DFT results

Calculations on Al$_5$Se$_8$(001) surface [F-43m] (10.4-Å-thick slab) with HISS (remark: doubtful: it includes the strain energy of another functional's geometry) yield a surface energy per unit area of 0.06 J/m².

With HSE06, we obtain for BaMg$_2$As$_2$(100) surface [I4/mmm] (12.9-Å-thick slab) a surface energy per unit area of 0.91 J/m².

With LDA, we obtain for the (100) surface of Ti2PtNi2 [P4/mbm] (10.1 Å film) (remark: doubtful: it includes the strain energy of another functional's geometry) a surface energy per unit area of 2.89 J/m².

Calculations on Mn$_6$Co$_5$Ga(010) surface [Cmmm] (6.0-Å-thick slab) with r2SCAN yield a surface energy per unit area of 2.45 J/m².

With mBEEF, we obtain for Pd$_5$Au(010) surface [C2/m] (16.6-Å-thick slab) (remark: doubtful: it includes the strain energy of another functional's geometry) a surface energy per unit area of 1.46 J/m².

Calculations on ordered W$_{0.8}$Mo$_{0.2}$(100) surface [I4/m] (10.6-Å-thick slab) with PBEsol yield a surface energy per unit area of 3.95 J/m².

With PBEsol, we obtain for Rb$_2$SbF$_5$(001) surface [Cmcm] (16.9-Å-thick slab) a surface energy per unit area of 0.23 J/m².

With WC, we obtain for WRh(110) surface [P4/mmm] (5.8-Å-thick slab) (remark: doubtful: it includes the strain energy of another functional's geometry) a surface energy per unit area of 3.62 J/m².

With PBEsol, we obtain for SrB$_2$C$_2$(100) surface [P4/mbm] (13.5-Å-thick slab) a surface energy per unit area of 2.08 J/m².

With PET-OMat-S (machine-learned potential), we obtain for the (100) surface of ZrAuAl2 [Cmcm] (10.2 Å film) a surface energy per unit area of 1.52 J/m².

With r2SCAN, we obtain for CuBiSF$_2$(100) surface [Cmcm] (5.8-Å-thick slab) a surface energy per unit area of 0.50 J/m².

With PET-OMat-S (machine-learned potential), we obtain for ScFeSi(100) surface [P4/nmm] (11.7-Å-thick slab) a surface energy per unit area of 1.93 J/m².

With r2SCAN, we obtain for PdAl$_4$Si(11-20) surface [R-3m] (8.5-Å-thick slab) a surface energy per unit area of 1.09 J/m².

Calculations on CoAgCu$_5$(11-20) surface [R3m] (5.2-Å-thick slab) with PBEsol yield a surface energy per unit area of 1.72 J/m².

Calculations on Pt$_8$Ag(100) surface [I4/mmm] (5.0-Å-thick slab) with PBEsol yield a surface energy per unit area of 2.41 J/m².

With HSE06, we obtain for TiNi$_5$Cu$_2$(100) surface [I4/mmm] (3.6-Å-thick slab) (remark: doubtful: it includes the strain energy of another functional's geometry) a surface energy per unit area of 2.13 J/m².

Calculations on In$_5$N$_3$P$_2$(11-20) surface [R3m] (3.7-Å-thick slab) with LDA (remark: doubtful: it includes the strain energy of another functional's geometry) yield a surface energy per unit area of 0.69 J/m².

With r2SCAN, we obtain for the (11-20) surface plane of ScTlGeBr6 [P312] (10.5 Å film) a surface energy per unit area of 0.16 J/m².

With PBEsol, we obtain for Ta$_2$W(10-11) surface [P-3m1] (9.2-Å-thick slab) a surface energy per unit area of 3.56 J/m².

With PBEsol, we obtain for Zr$_6$Fe$_7$(10-11) surface [R-3m] (8.5-Å-thick slab) a surface energy per unit area of 2.43 J/m².

Calculations on the (110) surface of Ag4Zn5Al [P4/mmm] (7.9 Å film) with HSE06 (remark: doubtful: it includes the strain energy of another functional's geometry) yield a surface energy per unit area of 0.92 J/m².

Calculations on Rh$_3$NiGa$_2$(110) surface [P4/mmm] (4.2-Å-thick slab) with PBEsol yield a surface energy per unit area of 1.84 J/m².

Calculations on Ga$_2$Al$_2$NP$_3$(11-20) surface [R3m] (9.2-Å-thick slab) with r2SCAN yield a surface energy per unit area of 0.52 J/m².

Calculations on CsC(010) surface [Pnma] (9.8-Å-thick slab) with r2SCAN+SOC (remark: doubtful: it includes the strain energy of another functional's geometry) yield a surface energy per unit area of 0.22 J/m².